Compound; System; Functional; Hirshfeld spin population on each carbonyl ligand; Hirshfeld spin population on the dinitrogen ligand
gaseous MnCp(CO)2(N2)⁺; doublet, cation of: dicarbonyl(cyclopentadienyl)(dinitrogen)manganese; ωB97X-D3(BJ); 0.00; 0.04